Computed values

When ordered Sc₀.₅In₀.₂₅Al₀.₂₅N (Cmmm) (-3% (100) biaxial strain) is calculated with PBEsol on HSE06 bands+SOC (remark: doubtful), the mean μ_e in the strained plane at room temperature is 257.5 cm2/V·s.
When AlSiS (R-3m) (+0.75% (0001) biaxial strain) is calculated with PBEsol on HSE06 bands+SOC, the mean μ_e in the strained plane at room temperature is 64.31 cm2/V·s, the isotropically averaged hole mobility (T = 300 K) is 88.95 cm2/V·s and the mean in-plane hole mobility at room temperature (plane of strain) is 133.4 cm2/V·s.